Calculations on Na2H3CO4F [No. 11] (-1% (010) biaxial strain) with SevenNet-0 (machine-learned potential) yield a strain energy E_s of 0.624 meV per atom and a mean in-plane normal stress in the tension-positive convention of -0.991 GPa.

Calculations on BST50 [No. 6] (under uniaxial strain of +0.75% in the [010] direction) with rigid-ion Morse (force field) (remark: doubtful) yield a strain energy E_s of 0.313 meV per atom and a σ (uniaxial, tension positive) of 1.060 GPa.